DFT results

[HSE06 on r2SCAN+rVV10 geometries] freestanding (110)-oriented tetragonal Hf₀.₅Zr₀.₅O₂ (P42/nmc) thin film with a thickness of 2 cation layers, Miller indices referred to a 3.6 × 3.6 × 5.2 Å cell, alternating Hf and Zr planes, 2 O each replaced by 2 F per surface per 26 Å² cell (remark: not checked against measurements; the film left that phase as it relaxed, and what it became depends on the search; the bare film was held to its symmetry): ΔE per O → 2 F exchange vs. the bare slab (HF in, H₂O out, negative if favorable) = -3.635 eV
[r2SCAN+rVV10] slab model of the orthorhombic Pca21 ZrO₂ (011) surface (free-standing, 6 cation layers), P along c, 1 F⁻ adsorbed on the P+ surface and 1 F substituting for O on the P− surface per 38 Å² (remark: not checked against measurements; rough, as the bare film leaves this phase): energy change relative to the clean slab per surface charge pair added, with HF uptake and H₂O release (negative if favourable) = -1.801 eV
[r2SCAN on r2SCAN+rVV10 geometries] a free-standing (001) film of 6 cation layers cut from polar orthorhombic (Pca21) HfO2, polar axis c, with 1 × (NH2⁻ added on the positive face and H⁺ added on the negative face) per 26 Å² cell (remark: not checked against measurements; rough, as the bare film leaves this phase): reaction energy relative to the bare film per pair of charges added to the surfaces, with uptake of NH₃ (negative if favorable) = -0.136 eV
[r2SCAN+rVV10] cubic MgO (110) slab model (rock salt, Fm-3m, 10 cation layers, no substrate), 1 adsorbed NH₃ per face in a 2×2 cell (50 Å²): ΔE_ads per NH₃ vs. the bare slab (exothermic if negative) = -2.011 eV